Simulation summary

Q: What does PET-MAD-S 1.6 (machine-learned potential) give for a 2D sheet of ZrAsBr (under an in-plane biaxial strain of +1%)?
A: The energy relative to the unstrained cell is 1.589 meV/atom and the mean in-plane stress, positive in tension is 0.587 N/m.

Task: estimate the rigid-ion Morse (force field) result for monoclinic GeSi₂O₆ (space group C2, no. 5) (+2% equibiaxial strain in (001)).
Answer: energy relative to the unstrained cell 2.464 meV/atom and mean in-plane stress, positive in tension 1.424 GPa